Calculated properties

Calculations on the conversion of HF and Ge(OH)(GeH$_3$)(SiH$_3$)$_2$ to GeF(OH)(GeH$_3$)(SiH$_3$) and SiH$_4$ in an aqueous medium (1 mol dm⁻³ in pure water, undissociated forms, no explicit solvent) with DLPNO-CCSD(T)/CBS//B3LYP-D4 plus ωB97M-V/SMD solvation (remark: checked against only a few measurements; the continuum hydrates HF too weakly) yield a ΔG at 25 °C of -48.9 kJ mol⁻¹.

With HSE06, we obtain for Nb2CAs MAX phase (P63/mmc) (r2SCAN structure) an areal ballistic conductance for transport normal to the (0001) plane of 0.629 ×10¹⁵ S/m², an areal ballistic conductance for transport normal to the (10$\bar{1}$0) plane of 0.546 ×10¹⁵ S/m², an areal ballistic conductance for transport normal to the (11$\bar{2}$0) plane of 0.547 ×10¹⁵ S/m² and an areal ballistic conductance for transport normal to the (10$\bar{1}$1) plane of 0.556 ×10¹⁵ S/m².

With PBE0-D3(BJ)//ωB97X-D3(BJ), we obtain for the gas-phase electron-impact dissociative ionization e + Ru(CO)$_3$(N$_2$) → Ru(CO)$_2$(N$_2$)⁺ + CO + 2e (remark: not checked against measurements) a thermochemical threshold at 0 K of 9.10 eV.

With B3LYP-D4/C-PCM, we obtain for the intermediate in the aqueous cleavage of the Si-Br bond of SiH(SiH3)2-Br (a cluster model of silicon after a halogen's etch) by water (helped by HF) (3 further explicit waters, etchant at 1 mol/L, associative path; at this point: adduct) a length of the Si–Br bond to the leaving group of 2.772 Å, an internuclear separation R(Si–O) of the new bond of 1.869 Å and an entering group–reaction centre–leaving group bond angle of 176 deg.

Calculations on As on Si's site in α-quartz SiO2 (P3221) (with the pure elements as reservoirs) with rev-vdW-DF2 with HSE06 band edges (remark: not checked against measurements) yield a defect formation energy E^f for a mid-gap Fermi level of 6.70 eV and a ground-state defect charge for E$_F$ − E$_V$ = E$_g$/2 of 0.00 e.

Calculations on sodium interstitial in amorphous Si$_4$O$_5$N$_2$ (defect charge +1, energetically preferred site of each cell, arithmetic mean over cells) with r²SCAN (remark: a learned potential made the glass) yield an electrons lost by Na according to Bader charge analysis of 0.93 e and a net spin magnetization of 0 μB.

Calculations on the aqueous cleavage of the Si-N bond of Si(OH)3-NH2 (a cluster model of silicon nitride) by water (helped by acetic acid) (1 M etchant, 3 more waters treated explicitly, associative channel, distinct from the lowest-lying path found) with ωB97M-V/SMD//B3LYP-D4 (remark: this method missed its lab check; ωB97M-V's Si-N barriers are far below those from measured etch rates) yield a Gibbs energy of activation at 25 °C taken as the largest increase from the reactants or any preceding minimum of 19.2 kJ mol⁻¹.

Calculations on a suspended (11$\bar{2}$0)-oriented film, 0.69 nm in thickness, of Os (P6$_3$/mmc) (5-atomic-layer-thick film) with PBEsol on rescaled r2SCAN geometries yield a N(E$_F$) of 1.26 states/(eV atom).

Calculations on the reaction aniline → NHPh* + H* (dissociative adsorption) on clean Co(0001) (surface cell area 0.84 nm²) with RPBE//r2SCAN+rVV10 (remark: not checked against measurements) yield an adsorption energy before reaction, E(adsorbed) − E(separated) of 0.23 eV, an energy change on going from the separated reactants to the product of 0.63 eV and a reaction energy for the lowest-energy site found, from separated reactants to product of 0.34 eV.

With r2SCAN ΔSCF, we obtain for the O atom (of those within 4 Å) whose 1s level changes most at an O vacancy holding one H (charge +1) in amorphous oxide of In and Ga in the atomic ratio 1:2 (remark: not checked against measurements; a learned potential made the glass; without the cell's charged background, about 0.2 eV higher per unit of positive charge; some sites include a lasting rearrangement of the glass) a mean O 1s core-level binding-energy shift over 6 sites (relative to the O mean in the defect-free film) of 0.33 eV, a lowest O 1s core-level shift among 6 sites, relative to the mean O 1s binding energy of the defect-free film of -0.09 eV and an O 1s core-level binding energy shift relative to the O average in the defect-free film (maximum over 6 sites) of 0.83 eV.

With ωB97M-V//PBE0-D3(BJ), we obtain for gaseous WCl2 (remark: a ground state's spin is unsure) a spin multiplicity of the ground state of 5.

With transition-state theory on rev-vdW-DF2//r2SCAN+rVV10, we obtain for the reaction Si2H5* + H* → SiH2* + SiH4(g) (elimination from an adsorbed fragment; the group's SiH3 leaves with the other site's H, and its Si atom bonds to that site) at the two atoms of one dimer (Si-Si2H5 and Si-H) on H-terminated Si(001)-(2×1) except at the reaction site (surface cell area 2.36 nm²) (remark: not checked against measurements) a lg(k/s⁻¹) at 400 °C of -4.1, a lg(k/s⁻¹) at 600 °C of 0.1, a lg(k/s⁻¹) at 800 °C of 2.7 and a lg(k/s⁻¹) at 1000 °C of 4.5.

Calculations on the aqueous cleavage of the Si-H bond of SiH(SiH3)2-H (a cluster model of silicon) by OH⁻ (3 further explicit waters, etchant at 1 mol/L, associative path) with LC-ωPBE-D3(BJ)/SMD//B3LYP-D4 (remark: this method missed its lab check) yield a G(reactant complex) − G(separated reactants) at 25 °C of 30.5 kJ mol⁻¹, a ΔG of TS1 for Si-O bond formation at 25 °C with respect to the separate reactants of 52.9 kJ mol⁻¹, a Gibbs free energy of the first intermediate (adduct) relative to the separated reactants at 25 °C of 43.8 kJ mol⁻¹, a Gibbs free energy of TS2 (Si–H bond cleavage) relative to the separated reactants at 25 °C of 73.6 kJ mol⁻¹, a Gibbs free energy change at 25 °C from the separated reactants to the second intermediate, with the bond broken and a new group bonded to the central atom of 65.9 kJ mol⁻¹ and a G(product complex) − G(separated reactants) at 25 °C of -52.3 kJ mol⁻¹.

Calculations on the reaction [C6H5N]H* + HfCl4 → [C6H5N]HfCl3* + HCl at a full inhibitor layer of aniline (bound by aniline + OH* → C6H6N* + H2O; 2.3 per nm²), less one molecule per cell, on hydroxylated monoclinic ZrO2(-111), with 4.5 bridging OH per nm² (1.33 nm² cell, gas at 10 Pa) with transition-state theory on rev-vdW-DF2//r2SCAN+rVV10 (remark: not checked against measurements; a higher saddle may lie on the way; from a constrained structure, not a true saddle; with estimated vibrations) yield a log10 of the rate constant from the adsorbed state in s⁻¹ at 250 °C of -1.0.

With scalar-relativistic r2SCAN, we obtain for an isolated K⁰–Ni⁰ atom pair (most stable electronic state found within the spin-unrestricted approach) a N$_α$ − N$_β$ at R = 1.8 Å of 1, a N$_α$ − N$_β$ at R = 2 Å of 1 and a N$_α$ − N$_β$ at R = 2.2 Å of 1.

With BEEF-vdW on rev-vdW-DF2 geometries, we obtain for an ordered monolayer of the silanetriol C11H26O3Si (O-H* + R-Si(OH)3 → O-Si(OH)2R* + H2O, R = undecyl) on OH-covered (0001) face of α-Al$_2$O$_3$ bearing 15.3 bridging OH groups per square nanometre (1-molecule cell, 5.11 molecules/nm²) (remark: not checked against measurements; the silanes aren't cross-linked) a grafting energy per molecule from the vapour onto the ungrafted surface (favourable when negative) of -0.19 eV.

Calculations on an O atom (bonded to 3 Ga; 3.37 Å from the defect) at an O vacancy (charge +2; the missing O was bonded to 3 Ga; nearest metals Ga at 2.6 Å, Ga at 2.8 Å, Ga at 2.8 Å, Ga at 3.0 Å and Ga at 3.2 Å) in amorphous Ga$_2$O$_3$ (a-Ga$_2$O$_3$) with LAK on r2SCAN geometries (remark: such values missed their lab check; a learned potential made the glass) yield a ¹⁷O quadrupolar coupling constant C_Q of 3.22 MHz.

Calculations on SiHCl$_2$* dissociation into SiCl$_2$* + H* on ScSi(010) (Sc/Si termination, c < a < b setting) with harmonic transition-state theory on r2SCAN+rVV10//rev-vdW-DF2 (remark: the same calculation in rev-vdW-DF2 missed its lab check on barriers; the path may rise further; only an estimate, as no saddle converged; a reactant or product has no intact minimum; further bonds break past the saddle) yield a log₁₀(k_−1/s⁻¹), reverse step, per site with θ = 1 for each reacting adsorbate, T = 300 °C of 7.5.

Calculations on gaseous Al(O2CH) (name: (formato)aluminium) with ωB97M-V//ωB97X-D3(BJ) yield an Al 3s contribution to the hole orbital after ionisation without geometry relaxation of 62 %, an O 2p contribution to the hole orbital after ionisation without geometry relaxation of 17 %, an Al 3p contribution to the hole orbital after ionisation without geometry relaxation of 15 % and a r.m.s. radius of the orbital that loses an electron on vertical ionisation of 1.8 Å.

Calculations on C54 TiSi2(001) with one adsorbed C atom per cell (157 Å² surface cell, with a the shortest axis and c the longest) with r²SCAN (remark: the bare face reconstructs in this cell) yield an average Si-C bonding distance, added atoms to substrate atoms of 1.78 Å and an average Ti-C bonding distance, added atoms to substrate atoms of 2.31 Å.

Calculations on an ordered monolayer of the thiol C7H8S (R-SH → RS* + ½ H2, R = benzyl) on clean Cu(111) (1-molecule cell, 3.64 molecules/nm²) with rev-vdW-DF2 (remark: not checked against measurements; without the metal adatoms that real thiolates bind) yield a grafting energy per molecule from the vapour onto the ungrafted surface (favourable when negative) of -1.56 eV and an energy change per unit area on reaction of the gas with the uncoated surface (negative if energy is released) of -5.7 eV/nm².

Calculations on the etch step (*N)2(*NH)SiCl + H2O(g) → (*N)2(*NH)Si(OH) + HCl(g) (H2O replacing Cl) on (0001) face of beta-Si$_3$N$_4$ bearing 6.0 chlorine atoms and 6.0 NH groups per square nanometer (1.50 nm² supercell) with r2SCAN+rVV10 (remark: not checked against measurements) yield an E$_{ads}$ = E(surface + reactant) − E(surface) − E(reactant) of -0.17 eV, a ΔE (separated reactants → separated products) of -0.24 eV, a relative energy of the adsorbed product state (separated reactants = 0) of -0.55 eV and a desorption energy of the gas-phase product of 0.31 eV.

Calculations on single Co atom on free-standing monolayer 1H-MoSe$_2$ with one Se of the top layer substituted by O with RPBE on r2SCAN+rVV10 geometries (remark: not checked against measurements; assumes that the spin changes freely) yield a crossing barrier from the upper face to the lower face, with the landed adatom as initial state of 1.45 eV and a through-sheet diffusion barrier from below, starting at the landing site of 1.74 eV.

With r2SCAN + SOC, we obtain for TiSnSb (Fddd) (r²SCAN geometry, a < b < c setting) a (ρ₀λ)_a, constant mean free path of 20.3 ×10⁻¹⁶ Ω m², a product of bulk resistivity and electron mean free path for current along b, with constant mean free path of 18.8 ×10⁻¹⁶ Ω m², a resistivity–mean free path product for transport along c, constant-λ approximation of 28.4 ×10⁻¹⁶ Ω m² and a resistivity scaling figure of merit ρλ (constant-λ approximation, from orientation-averaged σ) of 21.8 ×10⁻¹⁶ Ω m².

Calculations on the reaction Rh(C2H4)2(Cp)* + O* → Rh(cyclo[CCHCHCHCH])(C2H4)2* + OH* on Rh(111) precovered with 10.2 O per nm² (1.57 nm² surface supercell) with rev-vdW-DF2 (remark: this method missed its lab check on clean surfaces' barriers; includes a transfer of charge that depends on the cell, and is probably overstated) yield an E$_{act}$ vs. separately adsorbed reactants of 1.14 eV.

Calculations on the gas-phase ion-pair formation e⁻ + Al(CH2Ph)Cl2 → AlCl2⁻ + CH2Ph⁺ + e⁻ with r2SCAN-D4//ωB97X-D3(BJ) (remark: not checked against measurements) yield a thermochemical threshold at 0 K of 7.98 eV.

With HSE06 + transition-state theory with a kT/h prefactor, we obtain for an N vacancy near the interface of Si3N4 on the polar faces of Al0.25Ga0.75N (1.2 Å into the amorphous Si3N4 from interface 1, the metal face, (0001), of Al0.25Ga0.75N against Si3N4, total charge +2, reaction: H in the N vacancy → the vacancy + H on a nearby anion) (remark: one path at one site in one model; a higher saddle may be missing; more than one step, with one saddle converged; not checked against measurements) a log₁₀ of the forward reaction rate (s⁻¹) including zero-point energy at 125 °C of -20.4 and a log₁₀ of the forward reaction rate (s⁻¹) including zero-point energy at 400 °C of -6.5.

With PBEsol on r2SCAN+rVV10 geometries, we obtain for a free-standing (010) slab of monoclinic (P21/c) Hf$_{0.5}$Zr$_{0.5}$O$_2$ with 12 cation layers (clean surfaces, Hf and Zr occupying alternate lattice planes) (remark: not checked against measurements) a specific surface energy (mean of both faces) of 1.42 J/m2, an E$_{rel}$ (reference: bulk monoclinic P21/c) of 195.6 meV per cation and an absolute value of the vacuum-level discontinuity across the film of 0.06 eV.

With r2SCAN + SOC, we obtain for Ni$_3$Sn$_2$ (Pnma) (r²SCAN geometry, b < a < c setting) an areal ballistic conductance for transport normal to the (001) plane of 0.402 ×10¹⁵ S/m², an areal ballistic conductance for transport normal to the (100) plane of 0.637 ×10¹⁵ S/m², an areal ballistic conductance for transport normal to the (010) plane of 0.477 ×10¹⁵ S/m², an areal ballistic conductance for transport normal to the (110) plane of 0.515 ×10¹⁵ S/m², an areal ballistic conductance for transport normal to the (101) plane of 0.553 ×10¹⁵ S/m² and an areal ballistic conductance for transport normal to the (011) plane of 0.453 ×10¹⁵ S/m².

Calculations on an O atom (bonded to 2 In and 2 Zn at 1.98 to 2.25 Å) in amorphous indium gallium zinc oxide with an atomic ratio of In:Ga:Zn = 4:2:3 (quenched structure 3, no defects) with r2SCAN with semicore states (remark: such values missed their lab check; a learned potential made the glass; the sign means little, as η is near 1) yield a ¹⁷O quadrupolar coupling constant C_Q of -2.08 MHz.

With optB88-vdW//rev-vdW-DF2, we obtain for the reaction ScCp2* + Al(CH3)2Cl2* → Sc(CH3)Cp2* + Al(CH3)Cl2* on Al/Sc-terminated Al3Sc(111) (remark: this method puts whole depositions too far uphill) a reaction energy with each species adsorbed separately of -0.01 eV.

With ωB97M-V//ωB97X-D3(BJ), we obtain for the gas-phase dissociation NbFCl3⁺ → NbCl3 + F⁺ (remark: not checked against measurements) a dissociation energy at 0 K of 14.96 eV.